Computed values

| Crystal | Space group | System | Method | Remark | Isotropic hyperfine parameter a for ²⁷Al [MHz] | ²⁷Al dipolar hyperfine coupling b (A_∥ = a_iso + 2b) [MHz] |
|---|---|---|---|---|---|---|
| wurtzite AlN | P6₃mc, no. 186 | boron–magnesium complex (BAl–MgAl), charge 0, spin 1/2, about Cs symmetry, nucleus: Al with 4 N at 1.84 to 1.89 Å, 1.89 Å from the atom with the most spin, mean of 2 alike | hybrid DFT (HSE06) | the isotropic part lacks core polarization | -27.1 | 1.15 |
| corundum (Al₂O₃) | - | carbon–silicon complex (CAl–SiAl), charge +1, spin 1/2, about C3 symmetry, nucleus: Al with 6 O at 1.82 to 2.17 Å, 3.0 Å from the atom with the most spin, mean of 3 alike | r2SCAN on HSE06 geometries | the isotropic part lacks core polarization | 6.08 | 1.17 |